Computed values

When the H interstitial near the interfaces of a ZrO2/SiO2/Si(001) gate stack (0.7 Å into the amorphous SiO2 from interface 1, the upper (001) face of Si against SiO2, bonded to 2 Si at charge +1, bonded to 1 Zr at charge -1) is calculated with HISS (remark: one site in one model; a metastable level in HSE06; its rebonding leaves an atom further out short of a bond; its depth differs with its charge; the same calculation in HSE06 missed its lab check), the ε(+1/0) − E_VBM, Si is 0.91 eV.
We ran HSE06 hybrid DFT on Ge on Si's site near the interface of HfO2/SiO2 on Si(001) (0.7 Å into the amorphous SiO2 from interface 2, the first interface of SiO2 with HfO2, at a site bonded to 4 O) (remark: one site in one model; a metastable level; includes a wider rearrangement of the stack; not converged with the cell's size; this method missed its lab check) and found that its ε(0/-1) − E_VBM, Si is 0.72 eV, its separation of the Si conduction-band bottom from the 0/-1 charge-state transition level, E_CBM − ε is 0.41 eV, its E(0/-1) − E_V, with E_V of amorphous SiO2 is 4.27 eV, its E_C − E_t (0/-1, a-SiO2) is 3.20 eV, its E(0/-1) − E_V, with E_V of amorphous HfO2 is 3.92 eV and its E_C − E_t (0/-1, a-HfO2) is 1.64 eV.